Relaxed structures from a DFT study of an adlayer of AlF on Ir(100)

They can include metastable forms and reference structures, such as a clean host or a free molecule. Learned potentials proposed many of the starting structures, and made any amorphous part.

A slab (Al14F14Ir80), relaxed in rev-vdW-DF2 with the first 48 atoms held:
108
Lattice="10.9144 0 0 0 10.9144 0 0 0 25" pbc="T T F"
Ir 0 0 6
Ir 2.729 0 6
Ir 5.457 0 6
Ir 8.186 0 6
Ir 0 2.729 6
Ir 2.729 2.729 6
Ir 5.457 2.729 6
Ir 8.186 2.729 6
Ir 0 5.457 6
Ir 2.729 5.457 6
Ir 5.457 5.457 6
Ir 8.186 5.457 6
Ir 0 8.186 6
Ir 2.729 8.186 6
Ir 5.457 8.186 6
Ir 8.186 8.186 6
Ir 1.364 1.364 7.929
Ir 4.093 1.364 7.929
Ir 6.822 1.364 7.929
Ir 9.55 1.364 7.929
Ir 1.364 4.093 7.929
Ir 4.093 4.093 7.929
Ir 6.822 4.093 7.929
Ir 9.55 4.093 7.929
Ir 1.364 6.822 7.929
Ir 4.093 6.822 7.929
Ir 6.822 6.822 7.929
Ir 9.55 6.822 7.929
Ir 1.364 9.55 7.929
Ir 4.093 9.55 7.929
Ir 6.822 9.55 7.929
Ir 9.55 9.55 7.929
Ir 0 0 9.859
Ir 2.729 0 9.859
Ir 5.457 0 9.859
Ir 8.186 0 9.859
Ir 0 2.729 9.859
Ir 2.729 2.729 9.859
Ir 5.457 2.729 9.859
Ir 8.186 2.729 9.859
Ir 0 5.457 9.859
Ir 2.729 5.457 9.859
Ir 5.457 5.457 9.859
Ir 8.186 5.457 9.859
Ir 0 8.186 9.859
Ir 2.729 8.186 9.859
Ir 5.457 8.186 9.859
Ir 8.186 8.186 9.859
Ir 6.822 1.344 11.781
Ir 1.364 1.385 11.781
Ir 4.093 1.364 11.803
Ir 9.55 1.364 11.802
Ir 1.364 4.093 11.808
Ir 4.081 4.093 11.799
Ir 6.822 4.093 11.788
Ir 9.562 4.093 11.799
Ir 1.364 6.801 11.781
Ir 4.093 6.822 11.803
Ir 6.821 6.842 11.781
Ir 9.55 6.822 11.803
Ir 1.364 9.55 11.788
Ir 4.105 9.55 11.799
Ir 6.822 9.55 11.807
Ir 9.538 9.55 11.799
Ir 0.022 0.007 13.668
Ir 2.707 0.007 13.669
Ir 5.479 2.721 13.668
Ir 8.164 2.721 13.668
Ir 5.479 5.464 13.669
Ir 8.164 5.465 13.668
Ir 0.022 8.179 13.668
Ir 2.707 8.179 13.668
Ir 5.449 0.021 13.81
Ir 8.193 0.021 13.81
Ir 2.736 2.708 13.811
Ir 10.906 2.707 13.81
Ir 2.736 5.478 13.809
Ir 10.907 5.479 13.811
Ir 5.449 8.165 13.811
Ir 8.194 8.165 13.81
Al 4.273 4.092 15.316
Al 9.37 4.093 15.317
Al 3.913 9.549 15.317
Al 9.73 9.55 15.317
Al 1.364 4.093 15.393
Al 6.822 9.55 15.393
Al 1.363 1.166 15.499
Al 4.092 1.363 15.516
Al 9.549 1.364 15.517
Al 6.82 1.563 15.499
Al 6.822 6.623 15.499
Al 4.094 6.821 15.517
Al 9.551 6.822 15.516
Al 1.365 7.02 15.499
F 0.009 1.231 16.738
F 2.719 1.232 16.738
F 5.465 1.498 16.738
F 8.176 1.497 16.738
F 5.468 6.689 16.739
F 8.177 6.689 16.738
F 0.01 6.955 16.738
F 2.721 6.954 16.738
F 4.345 4.097 16.984
F 9.298 4.094 16.984
F 3.84 9.551 16.984
F 9.802 9.55 16.984
F 1.364 4.093 17.056
F 6.821 9.552 17.056

A slab (Al14F14Ir80), relaxed in rev-vdW-DF2 with the first 48 atoms held:
108
Lattice="10.9144 0 0 0 10.9144 0 0 0 25" pbc="T T F"
Ir 0 0 6
Ir 2.729 0 6
Ir 5.457 0 6
Ir 8.186 0 6
Ir 0 2.729 6
Ir 2.729 2.729 6
Ir 5.457 2.729 6
Ir 8.186 2.729 6
Ir 0 5.457 6
Ir 2.729 5.457 6
Ir 5.457 5.457 6
Ir 8.186 5.457 6
Ir 0 8.186 6
Ir 2.729 8.186 6
Ir 5.457 8.186 6
Ir 8.186 8.186 6
Ir 1.364 1.364 7.929
Ir 4.093 1.364 7.929
Ir 6.822 1.364 7.929
Ir 9.55 1.364 7.929
Ir 1.364 4.093 7.929
Ir 4.093 4.093 7.929
Ir 6.822 4.093 7.929
Ir 9.55 4.093 7.929
Ir 1.364 6.822 7.929
Ir 4.093 6.822 7.929
Ir 6.822 6.822 7.929
Ir 9.55 6.822 7.929
Ir 1.364 9.55 7.929
Ir 4.093 9.55 7.929
Ir 6.822 9.55 7.929
Ir 9.55 9.55 7.929
Ir 0 0 9.859
Ir 2.729 0 9.859
Ir 5.457 0 9.859
Ir 8.186 0 9.859
Ir 0 2.729 9.859
Ir 2.729 2.729 9.859
Ir 5.457 2.729 9.859
Ir 8.186 2.729 9.859
Ir 0 5.457 9.859
Ir 2.729 5.457 9.859
Ir 5.457 5.457 9.859
Ir 8.186 5.457 9.859
Ir 0 8.186 9.859
Ir 2.729 8.186 9.859
Ir 5.457 8.186 9.859
Ir 8.186 8.186 9.859
Ir 1.379 1.364 11.794
Ir 4.096 1.363 11.819
Ir 6.808 1.365 11.799
Ir 9.551 1.363 11.792
Ir 1.361 4.078 11.772
Ir 4.097 4.091 11.806
Ir 6.821 4.1 11.804
Ir 9.544 4.11 11.78
Ir 1.363 6.82 11.792
Ir 4.107 6.822 11.799
Ir 6.819 6.821 11.819
Ir 9.535 6.821 11.794
Ir 6.818 9.548 11.806
Ir 9.554 9.535 11.772
Ir 1.371 9.567 11.78
Ir 4.094 9.557 11.804
Ir 2.707 5.452 13.64
Ir 8.207 10.909 13.64
Ir 8.206 2.732 13.68
Ir 10.901 2.739 13.668
Ir 0.018 5.448 13.679
Ir 0.014 8.197 13.668
Ir 2.708 8.189 13.68
Ir 10.897 10.905 13.678
Ir 5.474 2.748 13.781
Ir 2.705 2.775 13.804
Ir 5.414 5.419 13.834
Ir 8.222 5.433 13.837
Ir 5.441 8.206 13.782
Ir 8.209 8.232 13.804
Ir 2.692 10.891 13.837
Ir 5.5 10.876 13.834
Al 4.089 1.342 15.3
Al 7.012 1.313 15.316
Al 1.172 1.381 15.344
Al 3.903 6.771 15.316
Al 6.826 6.799 15.3
Al 9.743 6.838 15.344
Al 9.607 3.907 15.475
Al 6.894 4.046 15.522
Al 1.401 4.32 15.465
Al 1.307 9.364 15.475
Al 4.021 9.504 15.522
Al 9.514 9.777 15.465
Al 4.152 3.905 15.732
Al 6.763 9.362 15.733
F 8.292 3.951 16.749
F 0.06 4.09 16.703
F 2.623 9.408 16.749
F 10.855 9.547 16.703
F 4.075 2.229 16.805
F 5.618 4.25 16.826
F 2.714 4.421 16.757
F 6.839 7.686 16.805
F 5.297 9.707 16.826
F 8.201 9.879 16.757
F 1.171 1.351 17.015
F 6.933 1.493 16.981
F 9.742 6.808 17.015
F 3.983 6.949 16.981

A slab (Al14F14Ir80), relaxed in rev-vdW-DF2 with the first 48 atoms held:
108
Lattice="10.9144 0 0 0 10.9144 0 0 0 25" pbc="T T F"
Ir 0 0 6
Ir 2.729 0 6
Ir 5.457 0 6
Ir 8.186 0 6
Ir 0 2.729 6
Ir 2.729 2.729 6
Ir 5.457 2.729 6
Ir 8.186 2.729 6
Ir 0 5.457 6
Ir 2.729 5.457 6
Ir 5.457 5.457 6
Ir 8.186 5.457 6
Ir 0 8.186 6
Ir 2.729 8.186 6
Ir 5.457 8.186 6
Ir 8.186 8.186 6
Ir 1.364 1.364 7.929
Ir 4.093 1.364 7.929
Ir 6.822 1.364 7.929
Ir 9.55 1.364 7.929
Ir 1.364 4.093 7.929
Ir 4.093 4.093 7.929
Ir 6.822 4.093 7.929
Ir 9.55 4.093 7.929
Ir 1.364 6.822 7.929
Ir 4.093 6.822 7.929
Ir 6.822 6.822 7.929
Ir 9.55 6.822 7.929
Ir 1.364 9.55 7.929
Ir 4.093 9.55 7.929
Ir 6.822 9.55 7.929
Ir 9.55 9.55 7.929
Ir 0 0 9.859
Ir 2.729 0 9.859
Ir 5.457 0 9.859
Ir 8.186 0 9.859
Ir 0 2.729 9.859
Ir 2.729 2.729 9.859
Ir 5.457 2.729 9.859
Ir 8.186 2.729 9.859
Ir 0 5.457 9.859
Ir 2.729 5.457 9.859
Ir 5.457 5.457 9.859
Ir 8.186 5.457 9.859
Ir 0 8.186 9.859
Ir 2.729 8.186 9.859
Ir 5.457 8.186 9.859
Ir 8.186 8.186 9.859
Ir 1.364 1.375 11.776
Ir 4.096 1.363 11.798
Ir 6.822 1.359 11.811
Ir 9.547 1.363 11.798
Ir 1.364 4.082 11.776
Ir 4.096 4.095 11.798
Ir 6.822 4.098 11.811
Ir 9.547 4.095 11.798
Ir 1.364 6.811 11.765
Ir 4.108 6.832 11.792
Ir 6.822 6.832 11.82
Ir 9.535 6.832 11.792
Ir 4.108 9.54 11.792
Ir 6.822 9.54 11.82
Ir 9.535 9.54 11.792
Ir 1.364 9.561 11.765
Ir 0.031 8.186 13.612
Ir 2.697 8.186 13.612
Ir 0.001 5.481 13.668
Ir 2.727 5.48 13.668
Ir 0.001 10.891 13.668
Ir 2.727 10.891 13.668
Ir 2.73 2.729 13.789
Ir 5.453 2.729 13.766
Ir 8.19 2.729 13.766
Ir 10.913 2.729 13.79
Ir 5.444 5.463 13.78
Ir 8.199 5.463 13.78
Ir 5.444 10.908 13.78
Ir 8.199 10.908 13.78
Ir 5.414 8.186 13.853
Ir 8.229 8.186 13.852
Al 1.364 1.215 15.306
Al 1.364 4.243 15.306
Al 6.821 1.357 15.45
Al 6.822 4.1 15.45
Al 4.048 1.355 15.473
Al 9.594 1.355 15.473
Al 4.048 4.103 15.473
Al 9.595 4.104 15.473
Al 3.816 6.837 15.454
Al 6.822 6.832 15.493
Al 9.827 6.837 15.454
Al 3.816 9.535 15.454
Al 6.822 9.54 15.493
Al 9.827 9.535 15.454
F 4.088 2.73 16.737
F 6.822 2.729 16.729
F 9.555 2.73 16.737
F 3.977 5.491 16.721
F 9.666 5.491 16.721
F 3.681 8.187 16.724
F 9.961 8.187 16.724
F 3.979 10.884 16.721
F 9.666 10.884 16.721
F 6.822 0.005 16.751
F 6.821 5.453 16.751
F 6.822 8.186 16.794
F 1.366 1.163 16.98
F 1.365 4.295 16.98

A slab (Al16F16Ir80), relaxed in rev-vdW-DF2 with the first 48 atoms held:
112
Lattice="10.9144 0 0 0 10.9144 0 0 0 25" pbc="T T F"
Ir 0 0 6
Ir 2.729 0 6
Ir 5.457 0 6
Ir 8.186 0 6
Ir 0 2.729 6
Ir 2.729 2.729 6
Ir 5.457 2.729 6
Ir 8.186 2.729 6
Ir 0 5.457 6
Ir 2.729 5.457 6
Ir 5.457 5.457 6
Ir 8.186 5.457 6
Ir 0 8.186 6
Ir 2.729 8.186 6
Ir 5.457 8.186 6
Ir 8.186 8.186 6
Ir 1.364 1.364 7.929
Ir 4.093 1.364 7.929
Ir 6.822 1.364 7.929
Ir 9.55 1.364 7.929
Ir 1.364 4.093 7.929
Ir 4.093 4.093 7.929
Ir 6.822 4.093 7.929
Ir 9.55 4.093 7.929
Ir 1.364 6.822 7.929
Ir 4.093 6.822 7.929
Ir 6.822 6.822 7.929
Ir 9.55 6.822 7.929
Ir 1.364 9.55 7.929
Ir 4.093 9.55 7.929
Ir 6.822 9.55 7.929
Ir 9.55 9.55 7.929
Ir 0 0 9.859
Ir 2.729 0 9.859
Ir 5.457 0 9.859
Ir 8.186 0 9.859
Ir 0 2.729 9.859
Ir 2.729 2.729 9.859
Ir 5.457 2.729 9.859
Ir 8.186 2.729 9.859
Ir 0 5.457 9.859
Ir 2.729 5.457 9.859
Ir 5.457 5.457 9.859
Ir 8.186 5.457 9.859
Ir 0 8.186 9.859
Ir 2.729 8.186 9.859
Ir 5.457 8.186 9.859
Ir 8.186 8.186 9.859
Ir 1.364 1.364 11.784
Ir 4.093 1.364 11.784
Ir 6.822 1.364 11.784
Ir 9.55 1.364 11.784
Ir 1.364 4.093 11.784
Ir 4.093 4.093 11.784
Ir 6.821 4.093 11.784
Ir 9.55 4.093 11.784
Ir 1.364 6.822 11.784
Ir 4.093 6.822 11.784
Ir 6.822 6.822 11.784
Ir 9.55 6.822 11.784
Ir 1.364 9.55 11.784
Ir 4.093 9.55 11.784
Ir 6.821 9.55 11.784
Ir 9.55 9.55 11.784
Ir 0 0 13.755
Ir 2.729 0 13.755
Ir 5.457 0 13.755
Ir 8.185 0 13.755
Ir 0 2.729 13.755
Ir 2.728 2.729 13.754
Ir 5.457 2.728 13.756
Ir 8.186 2.729 13.756
Ir 0 5.457 13.756
Ir 2.729 5.457 13.755
Ir 5.457 5.457 13.755
Ir 8.186 5.457 13.755
Ir 0 8.186 13.755
Ir 2.729 8.186 13.756
Ir 5.457 8.186 13.755
Ir 8.186 8.186 13.756
Al 1.363 1.364 15.434
Al 4.092 1.365 15.435
Al 6.821 1.365 15.435
Al 9.55 1.364 15.434
Al 1.365 4.092 15.435
Al 4.093 4.093 15.434
Al 6.822 4.093 15.436
Al 9.55 4.093 15.435
Al 1.364 6.822 15.435
Al 4.092 6.822 15.436
Al 6.821 6.821 15.434
Al 9.549 6.822 15.436
Al 1.364 9.549 15.435
Al 6.822 9.55 15.435
Al 9.55 9.55 15.435
Al 4.093 9.552 15.436
F 1.363 -0.001 16.726
F 4.093 0 16.726
F 6.82 0 16.726
F 9.55 -0.001 16.726
F 1.365 2.728 16.725
F 4.092 2.728 16.726
F 6.82 2.728 16.726
F 9.551 2.73 16.726
F 1.365 5.457 16.726
F 4.092 5.459 16.726
F 6.822 5.455 16.725
F 9.55 5.458 16.726
F 1.365 8.185 16.726
F 4.092 8.187 16.726
F 6.819 8.185 16.726
F 9.55 8.185 16.726

A slab (Al16F16Ir80), relaxed in rev-vdW-DF2 with the first 48 atoms held:
112
Lattice="10.9144 0 0 0 10.9144 0 0 0 25" pbc="T T F"
Ir 0 0 6
Ir 2.729 0 6
Ir 5.457 0 6
Ir 8.186 0 6
Ir 0 2.729 6
Ir 2.729 2.729 6
Ir 5.457 2.729 6
Ir 8.186 2.729 6
Ir 0 5.457 6
Ir 2.729 5.457 6
Ir 5.457 5.457 6
Ir 8.186 5.457 6
Ir 0 8.186 6
Ir 2.729 8.186 6
Ir 5.457 8.186 6
Ir 8.186 8.186 6
Ir 1.364 1.364 7.929
Ir 4.093 1.364 7.929
Ir 6.822 1.364 7.929
Ir 9.55 1.364 7.929
Ir 1.364 4.093 7.929
Ir 4.093 4.093 7.929
Ir 6.822 4.093 7.929
Ir 9.55 4.093 7.929
Ir 1.364 6.822 7.929
Ir 4.093 6.822 7.929
Ir 6.822 6.822 7.929
Ir 9.55 6.822 7.929
Ir 1.364 9.55 7.929
Ir 4.093 9.55 7.929
Ir 6.822 9.55 7.929
Ir 9.55 9.55 7.929
Ir 0 0 9.859
Ir 2.729 0 9.859
Ir 5.457 0 9.859
Ir 8.186 0 9.859
Ir 0 2.729 9.859
Ir 2.729 2.729 9.859
Ir 5.457 2.729 9.859
Ir 8.186 2.729 9.859
Ir 0 5.457 9.859
Ir 2.729 5.457 9.859
Ir 5.457 5.457 9.859
Ir 8.186 5.457 9.859
Ir 0 8.186 9.859
Ir 2.729 8.186 9.859
Ir 5.457 8.186 9.859
Ir 8.186 8.186 9.859
Ir 1.372 1.365 11.779
Ir 4.09 1.364 11.799
Ir 6.812 1.364 11.778
Ir 9.55 1.364 11.777
Ir 1.373 4.094 11.78
Ir 4.097 4.095 11.805
Ir 6.813 4.092 11.777
Ir 9.551 4.093 11.779
Ir 1.371 6.822 11.777
Ir 4.092 6.822 11.8
Ir 6.811 6.822 11.782
Ir 9.545 6.821 11.779
Ir 1.373 9.549 11.78
Ir 4.097 9.548 11.804
Ir 9.551 9.549 11.779
Ir 6.813 9.552 11.777
Ir 0.027 -0.001 13.745
Ir 8.157 0 13.743
Ir 0.027 2.729 13.745
Ir 8.157 2.728 13.742
Ir 8.145 5.46 13.742
Ir 8.145 8.182 13.741
Ir 2.723 0 13.773
Ir 5.457 0.001 13.771
Ir 2.723 2.73 13.773
Ir 5.457 2.729 13.772
Ir 0.033 5.45 13.751
Ir 2.73 5.458 13.769
Ir 5.469 5.468 13.766
Ir 0.033 8.192 13.752
Ir 2.73 8.186 13.768
Ir 5.469 8.177 13.766
Al 9.58 6.821 15.241
Al 9.552 1.364 15.278
Al 9.537 4.09 15.277
Al 9.537 9.553 15.277
Al 4.084 4.101 15.447
Al 4.143 6.827 15.449
Al 4.084 9.552 15.447
Al 1.333 1.362 15.486
Al 4.094 1.37 15.452
Al 6.859 1.362 15.486
Al 1.318 4.09 15.497
Al 6.828 4.08 15.471
Al 1.375 6.819 15.467
Al 1.318 9.548 15.497
Al 6.828 9.558 15.471
Al 7.038 6.818 15.673
F 4.095 0.007 16.735
F 6.851 0.005 16.739
F 1.345 2.723 16.749
F 4.094 2.739 16.735
F 6.852 2.715 16.74
F 1.339 5.469 16.746
F 4.069 5.468 16.731
F 1.339 8.167 16.746
F 4.068 8.192 16.731
F 1.345 10.912 16.749
F 6.713 5.37 16.782
F 8.763 6.818 16.764
F 6.714 8.265 16.782
F 9.521 1.359 16.95
F 9.667 4.197 16.944
F 9.667 9.437 16.944

A slab (Al16F16Ir80), relaxed in rev-vdW-DF2 with the first 48 atoms held:
112
Lattice="10.9144 0 0 0 10.9144 0 0 0 25" pbc="T T F"
Ir 0 0 6
Ir 2.729 0 6
Ir 5.457 0 6
Ir 8.186 0 6
Ir 0 2.729 6
Ir 2.729 2.729 6
Ir 5.457 2.729 6
Ir 8.186 2.729 6
Ir 0 5.457 6
Ir 2.729 5.457 6
Ir 5.457 5.457 6
Ir 8.186 5.457 6
Ir 0 8.186 6
Ir 2.729 8.186 6
Ir 5.457 8.186 6
Ir 8.186 8.186 6
Ir 1.364 1.364 7.929
Ir 4.093 1.364 7.929
Ir 6.822 1.364 7.929
Ir 9.55 1.364 7.929
Ir 1.364 4.093 7.929
Ir 4.093 4.093 7.929
Ir 6.822 4.093 7.929
Ir 9.55 4.093 7.929
Ir 1.364 6.822 7.929
Ir 4.093 6.822 7.929
Ir 6.822 6.822 7.929
Ir 9.55 6.822 7.929
Ir 1.364 9.55 7.929
Ir 4.093 9.55 7.929
Ir 6.822 9.55 7.929
Ir 9.55 9.55 7.929
Ir 0 0 9.859
Ir 2.729 0 9.859
Ir 5.457 0 9.859
Ir 8.186 0 9.859
Ir 0 2.729 9.859
Ir 2.729 2.729 9.859
Ir 5.457 2.729 9.859
Ir 8.186 2.729 9.859
Ir 0 5.457 9.859
Ir 2.729 5.457 9.859
Ir 5.457 5.457 9.859
Ir 8.186 5.457 9.859
Ir 0 8.186 9.859
Ir 2.729 8.186 9.859
Ir 5.457 8.186 9.859
Ir 8.186 8.186 9.859
Ir 1.355 1.361 11.777
Ir 4.093 1.364 11.779
Ir 6.83 1.367 11.777
Ir 9.55 1.364 11.809
Ir 1.353 4.093 11.781
Ir 4.088 4.093 11.777
Ir 6.829 4.093 11.777
Ir 9.552 4.093 11.799
Ir 1.355 6.824 11.777
Ir 4.093 6.822 11.779
Ir 6.83 6.819 11.777
Ir 9.55 6.822 11.809
Ir 1.357 9.55 11.777
Ir 4.098 9.55 11.777
Ir 6.832 9.55 11.781
Ir 9.549 9.55 11.799
Ir 2.688 2.731 13.739
Ir 2.688 5.454 13.739
Ir 5.498 8.189 13.739
Ir 5.498 10.912 13.739
Ir 2.694 0.006 13.751
Ir 10.909 0 13.771
Ir 0.013 2.738 13.768
Ir 5.491 2.722 13.751
Ir 8.191 2.729 13.772
Ir 0.014 5.448 13.77
Ir 5.492 5.463 13.752
Ir 8.191 5.457 13.771
Ir 2.694 8.18 13.752
Ir 8.172 8.195 13.77
Ir 10.91 8.186 13.771
Ir 8.172 10.905 13.768
Al 4.118 4.093 15.234
Al 4.068 9.55 15.233
Al 4.093 1.364 15.269
Al 4.093 6.822 15.269
Al 9.55 1.365 15.445
Al 9.55 6.822 15.445
Al 1.381 1.355 15.478
Al 6.805 1.373 15.478
Al 6.827 4.093 15.465
Al 9.598 4.093 15.453
Al 1.381 6.831 15.478
Al 6.805 6.812 15.478
Al 1.358 9.55 15.465
Al 9.502 9.55 15.453
Al 1.572 4.094 15.661
Al 6.614 9.55 15.66
F 9.575 0 16.733
F 9.525 2.729 16.733
F 6.772 2.752 16.742
F 6.773 5.433 16.742
F 9.524 5.457 16.733
F 1.414 8.21 16.742
F 9.576 8.186 16.733
F 1.413 10.892 16.742
F 6.92 0.078 16.783
F 1.265 2.651 16.783
F 3.338 4.093 16.77
F 1.266 5.536 16.784
F 6.919 8.107 16.784
F 4.847 9.55 16.771
F 4.094 1.364 16.948
F 4.094 6.822 16.948

A slab (Al16F16Ir80), relaxed in rev-vdW-DF2 with the first 48 atoms held:
112
Lattice="10.9144 0 0 0 10.9144 0 0 0 25" pbc="T T F"
Ir 0 0 6
Ir 2.729 0 6
Ir 5.457 0 6
Ir 8.186 0 6
Ir 0 2.729 6
Ir 2.729 2.729 6
Ir 5.457 2.729 6
Ir 8.186 2.729 6
Ir 0 5.457 6
Ir 2.729 5.457 6
Ir 5.457 5.457 6
Ir 8.186 5.457 6
Ir 0 8.186 6
Ir 2.729 8.186 6
Ir 5.457 8.186 6
Ir 8.186 8.186 6
Ir 1.364 1.364 7.929
Ir 4.093 1.364 7.929
Ir 6.822 1.364 7.929
Ir 9.55 1.364 7.929
Ir 1.364 4.093 7.929
Ir 4.093 4.093 7.929
Ir 6.822 4.093 7.929
Ir 9.55 4.093 7.929
Ir 1.364 6.822 7.929
Ir 4.093 6.822 7.929
Ir 6.822 6.822 7.929
Ir 9.55 6.822 7.929
Ir 1.364 9.55 7.929
Ir 4.093 9.55 7.929
Ir 6.822 9.55 7.929
Ir 9.55 9.55 7.929
Ir 0 0 9.859
Ir 2.729 0 9.859
Ir 5.457 0 9.859
Ir 8.186 0 9.859
Ir 0 2.729 9.859
Ir 2.729 2.729 9.859
Ir 5.457 2.729 9.859
Ir 8.186 2.729 9.859
Ir 0 5.457 9.859
Ir 2.729 5.457 9.859
Ir 5.457 5.457 9.859
Ir 8.186 5.457 9.859
Ir 0 8.186 9.859
Ir 2.729 8.186 9.859
Ir 5.457 8.186 9.859
Ir 8.186 8.186 9.859
Ir 1.364 1.364 11.776
Ir 4.101 1.365 11.778
Ir 6.822 1.365 11.799
Ir 9.542 1.365 11.778
Ir 1.364 4.093 11.776
Ir 4.101 4.093 11.778
Ir 6.821 4.093 11.799
Ir 9.542 4.093 11.778
Ir 1.364 6.822 11.776
Ir 4.101 6.822 11.778
Ir 6.821 6.822 11.799
Ir 9.541 6.822 11.778
Ir 1.364 9.55 11.776
Ir 4.101 9.55 11.778
Ir 6.821 9.55 11.799
Ir 9.542 9.55 11.778
Ir 2.755 0 13.739
Ir 10.887 0 13.739
Ir 2.755 2.729 13.739
Ir 10.887 2.729 13.739
Ir 2.755 5.458 13.739
Ir 10.887 5.458 13.738
Ir 2.755 8.186 13.739
Ir 10.887 8.186 13.739
Ir 5.452 0.001 13.769
Ir 8.19 0.001 13.769
Ir 5.453 2.729 13.768
Ir 8.19 2.729 13.768
Ir 5.453 5.458 13.769
Ir 8.19 5.458 13.769
Ir 5.453 8.186 13.768
Ir 8.19 8.187 13.768
Al 1.364 1.365 15.281
Al 1.364 4.094 15.281
Al 1.364 6.823 15.281
Al 1.364 9.552 15.281
Al 6.821 1.365 15.445
Al 6.822 4.093 15.445
Al 6.821 6.822 15.445
Al 6.822 9.551 15.445
Al 4.056 1.362 15.486
Al 9.585 1.363 15.485
Al 4.058 4.091 15.484
Al 9.587 4.091 15.486
Al 4.056 6.819 15.486
Al 9.585 6.82 15.485
Al 4.058 9.548 15.485
Al 9.587 9.549 15.486
F 6.821 0.001 16.73
F 4.072 2.727 16.74
F 6.821 2.729 16.729
F 9.571 2.726 16.739
F 4.071 5.454 16.739
F 6.821 5.458 16.73
F 9.57 5.456 16.739
F 4.072 8.183 16.74
F 6.821 8.186 16.729
F 9.57 8.183 16.739
F 4.072 10.911 16.74
F 9.571 10.913 16.74
F 1.376 1.361 16.948
F 1.347 4.091 16.948
F 1.367 6.818 16.948
F 1.353 9.547 16.949
